Simulation summary

TaVGe4 [C2/m] by DFT-r2SCAN => nearest neighbours (V–Ge) 2.67 Å, nearest neighbours (Ta–Ge) 2.74 Å
K5Np3O12 [P-62m] by DFT-r2SCAN => nearest neighbours (Np–O) 1.87 Å, nearest neighbours (K–O) 2.71 Å
F2FeI2 [#65] by r2SCAN+U+rVV10 => nearest neighbours (Fe–F) 1.80 Å, nearest neighbours (Fe–I) 2.89 Å
Ba2InSn3 [#8] by DFT-r2SCAN => nearest neighbours (In–Sn) 2.89 Å, nearest neighbours (Sn–Sn) 2.92 Å, nearest neighbours (Ba–In) 3.52 Å, nearest neighbours (Ba–Sn) 3.53 Å
Eu5Si3H [I422] by DFT-r2SCAN => nearest neighbours (Eu–H) 2.41 Å, nearest neighbours (Si–Si) 2.42 Å, nearest neighbours (Eu–Si) 3.14 Å
Se6V2W [#12] by r2SCAN+rVV10 => nearest neighbours (V–Se) 2.44 Å, nearest neighbours (W–Se) 2.54 Å
Y4Ru2CuZn [R-3m] by DFT-r2SCAN => nearest neighbours (Y–Cu) 2.95 Å, nearest neighbours (Y–Ru) 2.97 Å, nearest neighbours (Y–Zn) 3.00 Å
MnO6ScW [#102] by r2SCAN+U => nearest neighbours (W–O) 1.84 Å, nearest neighbours (Mn–O) 1.94 Å, nearest neighbours (Sc–O) 2.06 Å
Fe2PtRh [#123] by DFT-r2SCAN => nearest neighbours (Fe–Rh) 2.59 Å, nearest neighbours (Fe–Pt) 2.67 Å
Ba2PtZn2 [#12] by DFT-r2SCAN => nearest neighbours (Pt–Zn) 2.56 Å, nearest neighbours (Ba–Pt) 3.31 Å
Fr3UF7 [Cm] by r2SCAN+U => nearest neighbours (U–F) 2.20 Å, nearest neighbours (Fr–F) 2.95 Å
Au2TiAl [P4/mmm] by DFT-r2SCAN => nearest neighbours (Au–Al) 2.72 Å, nearest neighbours (Au–Ti) 2.86 Å
N4SSr8 [#216] by r2SCAN+rVV10 => nearest neighbours (Sr–N) 2.62 Å, nearest neighbours (Sr–S) 2.80 Å
PtRh3Sc4 [#166] by DFT-r2SCAN => nearest neighbours (Sc–Rh) 2.77 Å, nearest neighbours (Sc–Pt) 2.80 Å
MoZn4Zr [#216] by DFT-r2SCAN => nearest neighbours (Zn–Zn) 2.50 Å, nearest neighbours (Mo–Zn) 2.94 Å, nearest neighbours (Zr–Zn) 2.95 Å
Ag4F8Na3 [#12] by DFT-r2SCAN => nearest neighbours (Ag–F) 2.22 Å, nearest neighbours (Na–F) 2.28 Å
Cl4FRb [#15] by r2SCAN+rVV10 => nearest neighbours (Cl–Cl) 2.08 Å, nearest neighbours (Cl–F) 2.21 Å, nearest neighbours (Rb–F) 2.79 Å
AgF3Mg [#62] by DFT-r2SCAN => nearest neighbours (Mg–F) 1.98 Å, nearest neighbours (Ag–F) 2.41 Å
Ca3In4Rh4 [#217] by DFT-r2SCAN => nearest neighbours (Rh–In) 2.54 Å, nearest neighbours (Ca–In) 3.30 Å
Ce2Cl2O17Te7 [#13] by DFT-r2SCAN => nearest neighbours (Te–O) 1.86 Å, nearest neighbours (Ce–O) 2.15 Å, nearest neighbours (Te–Cl) 3.24 Å
C10H16Cl2N4 [#15] by r2SCAN+rVV10 => nearest neighbours (H–N) 1.05 Å, nearest neighbours (C–H) 1.08 Å, nearest neighbours (C–N) 1.33 Å, nearest neighbours (H–Cl) 1.99 Å
GeLaPt2Sb [#11] by DFT-r2SCAN => nearest neighbours (Pt–Ge) 2.51 Å, nearest neighbours (Pt–Sb) 2.64 Å, nearest neighbours (La–Pt) 3.25 Å
EuGaPt [#62] by DFT-r2SCAN => nearest neighbours (Pt–Ga) 2.65 Å, nearest neighbours (Eu–Pt) 3.01 Å
Sb3SnTe4Y8 [#166] by r2SCAN+rVV10 => nearest neighbours (Y–Sn) 3.02 Å, nearest neighbours (Y–Sb) 3.04 Å, nearest neighbours (Y–Te) 3.13 Å